Computed values

| formula | symmetry | case | functional | remark | result |
|---|---|---|---|---|---|
| amorphous HfO2 surface at a coverage of 6.7 OH per nm² | - | surface Hf atom (bonded to 6 O and H; 3.3 Å below the adsorbate-free surface's top heavy atom) beside intact adsorbed SiH3(NiPr2), θ = 0.84 nm⁻² | PBEsol ΔSCF on r²SCAN+rVV10 geometries | its lab check passed, but had no case like this; one small patch, and a learned potential made the glass; less sure for a transition metal in a compound | core-level Hf 4f7/2 binding-energy shift (relative to the substrate's own line) 0.17 eV |
| InAl7N8 | Cm | substitutional silicon impurity at the indium site, ordered alloy | r2SCAN meta-GGA | - | distance from the Si atom to its nearest neighbour, N (charge +1) 1.77 Å; displacement of the Si atom from the lattice site (charge +1) 0.02 Å |
| an O vacancy with added N near the interface of amorphous Al2O3 on amorphous InGaZnO4 | - | 1.5 Å into the amorphous InGaZnO4 from interface 1 | HISS | one site in one model; the passivant doesn't stay bonded at the defect; the defect moves or rebonds away from this site; its depth differs with its charge; the same calculation in HSE06 missed its lab check | transition level above valence band of amorphous InGaZnO4 (+4/+2) 2.09 eV |
| amorphous In-Ga-Zn oxide (In:Ga:Zn = 4:1:1) | - | In atom (neighbours O at 2.07, 2.09, 2.10, 2.19, 2.27 and 2.52 Å; nearest metal Zn at 3.03 Å; 4.99 Å from the defect) at an O vacancy (charge +1; the missing O was bonded to 1 In, 1 Ga and 2 Zn; nearest metals Ga at 1.7 Å, Zn at 2.3 Å, In at 2.4 Å, Zn at 2.5 Å and Zn at 3.3 Å) | r2SCAN meta-GGA | not checked against measurements; a learned potential made the glass; it may ionize in a larger cell; this method's Ga and In couplings were 30 to 70% too small in two measured radicals; the isotropic part lacks core polarization; this form is never the stable one in HSE06 | isotropic ¹¹⁵In hyperfine coupling 156 MHz; principal ¹¹⁵In hyperfine value (smallest in size) 152 MHz; principal ¹¹⁵In hyperfine value (middle in size) 152 MHz; principal ¹¹⁵In hyperfine value (largest in size) 163 MHz |